Computed values

- Ti5VN3 (Cmmm): r2SCAN meta-GGA density 5.12 g/cm³
- TiNb2Ga (P4/mmm): r2SCAN meta-GGA (remark: elastically unstable) density 7.51 g/cm³
- Ga<sub>4</sub>In<sub>3</sub>MgSr<sub>2</sub> (P-4m2, tetragonal): r2SCAN meta-GGA density 5.56 g/cm³
- ScSrPO (Pmc2<sub>1</sub>, orthorhombic): r2SCAN meta-GGA (remark: elastically unstable) density 3.14 g/cm³
- MoW<sub>2</sub>Se<sub>6</sub> (P-6m2, hexagonal): r2SCAN+rVV10 density 8.13 g/cm³
- Pt<sub>3</sub>IrLa<sub>2</sub>Sb<sub>4</sub> (P-4m2, tetragonal): r2SCAN meta-GGA density 11.2 g/cm³
- Sr2MgNi4Sn3 (P-4m2): r2SCAN meta-GGA density 6.38 g/cm³
- Ca<sub>3</sub>P<sub>2</sub>S<sub>8</sub> (P-3m1, trigonal): r2SCAN meta-GGA density 2.51 g/cm³
- La2Ni4IrSn3 (P-4m2): r2SCAN meta-GGA density 9.05 g/cm³
- VCo<sub>2</sub>Te<sub>3</sub> (P2<sub>1</sub>/m, monoclinic): r2SCAN+rVV10 density 6.77 g/cm³
- GaSe2 (P1): r2SCAN+rVV10 density 4.97 g/cm³
- Zn2Ga6Al (R3): r2SCAN meta-GGA density 5.96 g/cm³
- Ag<sub>5</sub>LaBa<sub>2</sub>O<sub>6</sub> (C2/m, monoclinic): r2SCAN meta-GGA density 7.30 g/cm³
- Al<sub>2</sub>Pd<sub>5</sub>Pu (I4/mmm, tetragonal): r2SCAN meta-GGA density 10.7 g/cm³
- RuPrBa<sub>2</sub>O<sub>6</sub> (Fm-3m, cubic): r2SCAN meta-GGA density 6.50 g/cm³
- Sc<sub>5</sub>As<sub>2</sub> (C2/c, monoclinic): r2SCAN meta-GGA density 4.15 g/cm³
- C<sub>7</sub>H<sub>3</sub>N<sub>2</sub>O<sub>6</sub>Rb (C2/c, monoclinic): r2SCAN+rVV10 (remark: elastically unstable) density 2.17 g/cm³
- orthorhombic Ca₂CoCuN₂ (No. 47): r2SCAN meta-GGA density 4.25 g/cm³
- InAs (P4<sub>2</sub>/mnm, tetragonal): r2SCAN+rVV10 density 5.31 g/cm³; vs experiment: InAs (sphalerite, F-43m): density = 5.66 g/cm³
- TiHfO<sub>4</sub> (I4<sub>1</sub>/a, tetragonal): r2SCAN meta-GGA (remark: elastically unstable) density 7.57 g/cm³; vs experiment: TiHfO4 (Pbcn): density = 7.21 g/cm³
- Ni<sub>4</sub>SrGe<sub>6</sub> (I-42m, tetragonal): r2SCAN meta-GGA density 7.10 g/cm³
- Na5Al3F14 (P4/mnc): r2SCAN meta-GGA density 3.06 g/cm³; vs experiment: density = 2.9 g/cm³ (chiolite)
- Ni3Cu (Cmmm): r2SCAN meta-GGA density 9.21 g/cm³
- K5Na(S2O6)2Cl2 (P4/mnc): r2SCAN meta-GGA density 2.42 g/cm³